Simulation summary

thermal ALD of ScSi on Sc/Si-terminated ScSi(010) (axes c < a < b) from Sc(acac)3, then SiH4, doses: 10 Pa for 2 s then 100 Pa for 10 s, with 5 s purges, acac: acetylacetonate by a mean-field microkinetic model on RPBE//rev-vdW-DF2 (worse than guessing on published processes) (remark: this model missed its lab check; the model has no silicide that is richer in Si; the precursor already loosens a ligand as it lands; the model has no sink for the precursor's carbon, so any that stays limits growth; no growth of ScSi, with solid C favoured; that may be false, as this functional puts deposition too far uphill) → net Sc growth per cycle (300 °C) 0.00 atoms/nm²